| Compound | Space group | System | Theory | Remark | Result |
|---|---|---|---|---|---|
| Hf$_3$Sn$_2$S$_3$Se$_7$ | P3m1, trigonal | chlorine replacing sulfur (site 2 of 3), 1 of 9 replaced | r²SCAN+D3(BJ)-ATM | doubtful | net μ$_{spin}$ per cell 0.473 Bohr magnetons; max. atomic spin moment m$_s$ 0.081 Bohr magnetons |
| Cs$_2$RbNbOF$_5$ | I4mm, tetragonal | - | PBEsol | - | enthalpy of formation -2.79 eV per atom |
| CsKAl$_2$Te$_4$ | C2, monoclinic | - | PBEsol | - | directionally averaged hole effective mass (harmonic mean) 0.676 mₑ; G$_H$ 5.43 GPa; E$_{VRH}$ 14.22 GPa; largest normal-mode wavenumber at the simulation cell's Brillouin-zone center 352.3 1/cm; Voigt-Reuss-Hill Poisson ratio ν$_{VRH}$ 0.309; polycrystalline P-wave velocity 2.207 km/s |
| YHBrI | P6$_3$mc, hexagonal | selenium replacing bromine, 1 of 8 replaced | HSE06+D3(BJ) | doubtful | calculated largest gap near E$_F$ 3.232 eV; net μ$_{spin}$ per cell 1 Bohr magnetons; max. atomic spin moment m$_s$ 0.549 Bohr magnetons |
| full-Heusler MnCo$_2$Al | - | - | vdW-DF-C09 | - | density of electronic states g(E) within roughly 0.4 eV on either side of the Fermi level 0.719 states/eV per atom; degree of spin polarisation around E$_F$ 70.33 %; max. atomic spin moment m$_s$ 2.484 Bohr magnetons |
| ordered Ge$_{2.5}$Si$_{1.5}$C$_3$ | P1, triclinic | neutral silicon-on-carbon antisite defect (site 4 of 6), 28-atom simulation cell, with respect to the elemental phases | optPBE-vdW | doubtful: it includes the strain energy of another functional's geometry | formation energy E$_f$ 1.88 eV |
| NiAl5 | - | (110) film, about 8 Å thick, with Co for the outermost Al | r2SCAN | doubtful | work function 4.26 eV |
| MgCd$_3$Zn$_2$Te$_2$S$_4$ | Cm, monoclinic | - | r2SCAN | - | m$_e$* 0.17 mₑ |
| LaYAu4 | P4/mmm | - | MACE-MPA-0 (machine-learned potential) | - | C$_{44}$ 13.56 GPa; Voigt-Reuss-Hill Poisson ratio ν$_{VRH}$ 0.363; polycrystalline P-wave velocity 3.004 km/s; transverse sound velocity v$_t$ of the polycrystalline aggregate 1.393 km/s; θ$_D$^el 164.4 K |
| Ru2Co3 | C2/m | (100) surface, 10.9 Å film | r²SCAN+rVV10 | - | work function 4.80 eV |
| ordered BeSn$_{0.5}$Si$_{0.5}$Sb$_{2}$ | I$\bar{4}$ | - | PBEsol | - | bulk elastic modulus 56 GPa |
| Ba2TiO4 | P21/c | Ca substituting for Ba (8-fold site), 1 in 8 | r²SCAN+rVV10 | doubtful: it includes the strain energy of another functional's geometry | energy of substitution 0.16 eV |
| V$_5$Se$_2$S$_2$(0 0 1) slab | C2/m, monoclinic | slab thickness = 6.4 Å | r2SCAN | doubtful | net magnetic moment μ 0.47 μB per atom |
| MgPb$_2$S$_2$Se | P3m1, trigonal | antimony replacing selenium, 1 of 4 replaced | LDA | - | energy of substitution 2.37 eV |
| Sc$_8$InS$_4$ | I4/m, tetragonal | - | r2SCAN | - | density of electronic states g(E) within roughly 0.4 eV on either side of the Fermi level 0.609 states/eV per atom |
| Ni$_5$AuCu$_2$In$_4$ | P3m1, trigonal | cobalt replacing copper (next to 3 Au, 5 In and 6 Ni), 1 of 6 replaced | PBEsol | doubtful | net μ$_{spin}$ per cell 1.507 Bohr magnetons |